Task: estimate the PET-OMat-S (machine-learned potential) result for CoAg3Cu2 (C2/m).
Answer: formation energy from the elements 0.21 eV atom⁻¹

Q: What does MACE-MPA-0 (machine-learned potential) give for a neutral vacancy on the oxygen sublattice in antiperovskite Rb3AuO (Pm-3m, cubic) (relative to the pure elements, supercell of 40 atoms)?
A: The formation energy is 2.67 eV.

Q: What does HSE12s give for a (11-20)-oriented surface of hexagonal Mo1 N2 V1 (P-6m2, hexagonal) (slab thickness = 5.6 Å)?
A: The work function Φ is 4.73 eV.

Q: What does DFT (PBEsol) give for a (1 1 0)-oriented surface of tetragonal Au4 Hf1 Mg3 (P4/mmm, tetragonal) (slab thickness = 11.4 Å)?
A: The surface energy per unit area is 1.15 J m⁻².

Q: What does HSE06 hybrid DFT give for a selenium-for-oxygen substitution in corundum-type Ga2O3 (substituted fraction x = 1/24)?
A: The computed maximum gap around the Fermi energy is 3.183 eV and the computed HOMO-LUMO energy gap ΔEHL is 3.183 eV.
Experiment gives undoped Ga2O3 (α, corundum, R-3c) a band gap of 5.1 eV.

Q: What does DFT (PBEsol) give for the (010) surface of BaScCuSe3 (P21/m) (4.0 Å film)?
A: The surface energy per unit area is 0.49 J m⁻².

Q: What does r2SCAN meta-GGA give for Cd2ZnS3 (P63mc)?
A: The computed bandgap energy is 1.75 eV.

Q: What does HSE06 hybrid DFT give for orthorhombic ordered Cs0.5Rb0.5NpCuS3 (Amm2, orthorhombic) (remark: doubtful)?
A: The computed bandgap energy is 2.15 eV.

Task: estimate the DFT (PBEsol) result for a neutral vacancy on the aluminum sublattice (site 1 of 6) in tetragonal Al6 Ir1 Ni1 Ru4 (P4mm, tetragonal) (relative to the pure elements, supercell of 48 atoms).
Answer: formation energy 4.34 eV

Task: estimate the r2SCAN meta-GGA result for a (1 0 0)-oriented surface of tetragonal Cu1 Ge2 Ir1 La1 (I-4m2, tetragonal) (slab thickness = 4.2 Å).
Answer: mean density of states in a window of roughly ±0.2 eV centred on EF 0.624 states/eV per atom

Task: estimate the r2SCAN meta-GGA result for a hafnium-for-yttrium substitution in cubic Al1 Mg1 Sc1 Y1 (F-43m, cubic) (substituted fraction x = 1/8).
Answer: mean density of states in a window of roughly ±0.4 eV centred on EF 0.602 states/eV per atom

Task: estimate the r2SCAN+rVV10 result for a manganese-for-tantalum substitution in 6H-Ba4Ta2O9 (P6_3/m, hexagonal) (substituted fraction x = 1/4).
Answer: substitution energy E_sub 5.82 eV

Q: What does r2SCAN meta-GGA give for LiCa5Zn5Sn (Imm2) (remark: doubtful: the cell and its end members may not have kept one structure)?
A: The ΔH_mix relative to Ca6Zn5Sn (Immm) and Li6Zn5Sn (Immm) is 25.77 meV atom⁻¹.

Q: What does rSCAN give for rhombohedral Al1 As5 Ga3 In2 P1 (R3, rhombohedral)?
A: The me* is 0.06 m0.

Q: What does vdW-DF2 give for a neutral Si vacancy (site 6 of 6) in Sn3GeSi6 (Cm) (30-atom cell, from the pure elements) (remark: doubtful: it includes the strain energy of another functional's geometry)?
A: The formation energy is 0.48 eV.

Q: What does AM05 give for an antimony-for-iridium substitution in hexagonal Ca1 Ir1 O3 (P6_322, hexagonal) (substituted fraction x = 1/6)?
A: The mean density of states in a window of roughly ±0.4 eV centred on EF is 0.386 states/eV per atom.

Q: What does BLYP give for a cobalt-for-nickel substitution in tetragonal Ni2 Si2 Zr1 (I4/mmm, tetragonal) (substituted fraction x = 1/10) (remark: doubtful: it includes the strain energy of another functional's geometry)?
A: The substitution energy E_sub is 0.14 eV.

Task: estimate the r2SCAN+D3(BJ) result for Sn3GeSSe7 (P3m1).
Answer: a-axis lattice constant 3.749 Å and c-axis lattice parameter 24.68 Å

Q: What does r2SCAN meta-GGA give for a neutral platinum-on-niobium antisite in cubic Al1 Nb6 Pt1 (Pm-3, cubic) (supercell size: 32 atoms)?
A: The mean density of states in a window of roughly ±0.4 eV centred on EF is 1.005 states/eV per atom.

Task: estimate the PBEsol+SOC result for tetragonal Ni2 P2 U1 (I4/mmm, tetragonal).
Answer: net magnetization 0.23 μB/atom

Q: What does MS-B86bl give for hexagonal Ga1 Ni1 Zr1 (P-62m, hexagonal)?
A: The mean density of states in a window of roughly ±0.4 eV centred on EF is 0.468 states/eV per atom.

Q: What does HSE06+D3 give for monoclinic ordered SbSe1.5S0.5 (Cm, monoclinic)?
A: The nearest-neighbor distance averaged over Se atoms is 2.427 Å and the nearest-neighbor distance averaged over S atoms is 2.441 Å.

Task: estimate the PBEsol+DMFT result for triclinic Cr1 S6 Sb2 (P-1, triclinic).
Answer: maximum dynamically screened moment of a d shell in the paramagnetic state 2.887 μ_B and maximum instantaneous local moment of a d shell 3.171 μ_B

Task: estimate the r2SCAN meta-GGA result for triclinic Cd1 O1 Zn1 Zr4 (P-1, triclinic).
Answer: volume per atom 18.5 Å³ per atom